| formula | space group | case | method | remark | substitution energy [eV] |
|---|---|---|---|---|---|
| TaW3 | P4/mmm | Mo substituting for W (next to 8 W), 1 in 24 | N12 | doubtful: it includes the strain energy of another functional's geometry | 0.04 |
| Ti2AlN MAX phase | - | Co substituting for Al, 1 in 8 | PET-OMat-S (machine-learned potential) | - | 1.23 |